Simulation summary

intermetallic YRuCo2Ga4 in R-3m / DFT-PBEsol / volume: 15 Å³ per atom
rubidium thallium sulfide RbTlS in R3m, Na substituting for Rb, 1 in 12 / DFT-HSE06 / unit cell dimension a: 4.362 Å / cell length c: 19.15 Å / average nearest-neighbor distance at the 3-coordinate dopant site: 2.701 Å / atomic volume change ΔΩ/Ω0: -0.223 %
chalcopyrite magnesium silicon arsenide, Y substituting for Mg, 1 in 16 / DFT-PBEsol / substitution energy E_sub: 0.3 eV
Pt4Ag in R-3m, (10-11) surface, 7.2 Å film / DFT-HSE06 / E_vac − EF: 5.5 eV
C54 TiGe2 in Fddd / r2SCAN+rVV10 (remark: doubtful: it includes the strain energy of another functional's geometry) / formation energy from the elements: -0.4 eV/atom
Zr2B in R3m, (11-20) surface, 6.3 Å film / DFT-PBEsol (remark: doubtful: the cells may differ in a second way, such as a distortion that only some of them made, so their differences needn't come from the stated change) / surface energy γ: 2.2 J/m^2
intermetallic Zr5Ga4 in P6_3/mcm, Ge substituting for Ga (8-fold site), 1 in 16 / DFT-HSE06 / electronic density of states near the Fermi level (within about 0.4 eV): 0.666 states/eV per atom
ScSH in P-6m2, (11-20)-oriented surface, 6.9 Å film / DFT-HSE06 / separation of the film's two opposite outermost atomic planes: 5.565 Å / shortest nearest-neighbor distance: 1.873 Å
Zr2NbAu in P4/mmm / r2SCAN+SOC / calculated band gap Eg: 0.0 eV
Hf2TaNi in P4/mmm / DFT-r2SCAN / unit cell dimension a: 3.090 Å / cell length c: 7.502 Å / crystallographic density Dx: 13.83 g/cc / mean nearest-neighbour (NN) spacing: 2.814 Å / shortest nearest-neighbor distance: 2.743 Å
intermetallic SrPd2Au4 in I4/mmm / DFT-HSE06 / electronic density of states near the Fermi level (within about 0.4 eV): 0.232 states/eV per atom
intermetallic ScZrPtPd in F-43m, (110)-oriented surface, 9.3 Å film / WC (remark: doubtful: it includes the strain energy of another functional's geometry) / surface energy γ: 1.4 J/m^2
intermetallic CaAuBi in R-3m / DFT-r2SCAN / electronic density of states near the Fermi level (within about 0.4 eV): 0.164 states/eV per atom
Ta2Mo5C3N4 in P-6m2, P substituting for C (next to 3 Mo and 3 Ta), 16.7% P / DFT (LDA) / electronic density of states near the Fermi level (within about 0.4 eV): 0.449 states/eV per atom
fcc iridium in Fm-3m, (311)-oriented surface, 10.4 Å film / DFT-PBEsol / E_vac − EF: 5.4 eV [observed: Ir (Fm-3m): work function 5.46 eV]
rubidium titanium fluoride Rb2TiF5 in Immm / SevenNet-l3i5 (machine-learned potential) / incompressibility: 33 GPa
VW2Cr3 in P4/mmm / DFT-PBEsol / electronic density of states near the Fermi level (within about 0.2 eV): 0.589 states/eV per atom
strontium palladium germanide SrPdGe3 in I4mm, neutral Sr monovacancy, 25-atom cell, from the pure elements / DFT (LDA) (remark: doubtful: it includes the strain energy of another functional's geometry) / defect formation energy: 3.7 eV
intermetallic MgRuNiGa in F-43m / DFT-PBEsol (remark: without LO-TO splitting) / top zone-centre optical mode: 338 cm-1
LaSb, (110) film, about 15 Å thick, with Gd for the outermost La / HSE03 / net magnetic moment μ: 1.5 Bohr magnetons per atom
SnGeSi4 in I-4m2, (100)-oriented surface, 6.0 Å film, hydrogen-capped / DFT-r2SCAN / calculated minimum vertical band gap: 1.306 eV
strontium iridium cobalt oxide SrIrCoO6 in P312, (11-20)-oriented surface, 5.1 Å film / DFT-r2SCAN (remark: doubtful) / ionization potential: 6.1 eV
MoVSe2Te2 in Pm, sheet, 1 layer / DFT-HSE06 (remark: doubtful: it includes the strain energy of another functional's geometry) / formation energy from the elements: -0.5 eV/atom
intermetallic La3Pd2Sn4 in C2/m, (010)-oriented surface, 7.0 Å film / DFT-r2SCAN / E_vac − EF: 3.7 eV
In6GaBi2 in C2/m, (001) surface, 7.9 Å film / DFT-HSE06 / calculated band gap Eg: 0.0 eV
intermetallic V15W in Cmmm, neutral vanadium monovacancy (site 4 of 7), 32-atom cell / vdW-DF3-opt2 / electronic density of states near the Fermi level (within about 0.4 eV): 1.522 states/eV per atom
tantalum tungsten molybdenum nitride Ta2W3MoN6 in P3m1, neutral N monovacancy (next to 3 Mo and 1 W), 48-atom cell / DFT-PBEsol / electronic density of states near the Fermi level (within about 0.4 eV): 0.593 states/eV per atom
Hf6MnZn5 in Immm / SevenNet-l3i5 (machine-learned potential) / incompressibility: 121 GPa
Cu4Zn2Sn2Se3STe4 in Cm / PET-MAD-S 1.6 (machine-learned potential) / incompressibility: 55 GPa
Sr2PoS in P4/mmm / PET-MAD-S 1.6 (machine-learned potential) / Debye temperature (elastic): 232.6 K
Hf4Se5S3 in Pm / r2SCAN+D3(BJ) / formation energy from the elements: -1.7 eV/atom
CoPt2Ni in R-3m / HISS / net magnetic moment μ: 0.9 Bohr magnetons per atom